DFT results

| compound | symmetry | method | result |
|---|---|---|---|
| ErTa$_{2}$B$_{6}$ | P6/mmm, no. 191 | PBE | compression modulus 252 GPa |
| MoCoP | Pnma | PBE | mean atomic volume 12.2 Å³/atom |